DFT results

We ran r2SCAN+rVV10 on anatase TiO2 with 1 Lu for Ti and 1 Ta for Ti in 8 formula units (lowest arrangement found, stress-free) (remark: this method missed its lab check; these methods wrongly put other TiO2 phases below rutile) and found that its energy relative to the rutile phase is 2.8 meV per formula unit.